DFT results

Crystal & Case & Method & Remark & log10 of the uptake rate ratio of Mo(110) to SiO2 at 150 °C \\
\hline
bare Mo(110) as against amorphous SiO2 with 4.1 × 10¹⁴ OH/cm² & initial uptake of tricarbonyl(trimethylenemethane)ruthenium after the inhibitor acetic acid (100 Pa; a layer with a one-molecule gap in each cell wherever it stays), precursor at 10 Pa & transition-state theory on optB88-vdW//r²SCAN+rVV10 (no better than guessing on published processes) & r2SCAN+rVV10 missed its lab check on sticking probabilities; first steps on ideal surfaces, not a film's selectivity; one patch of a glass that a learned potential made; the reference surface relaxed to a lower form; the slab has a lower form; this approach missed its lab check on selectivity & 4.2 \\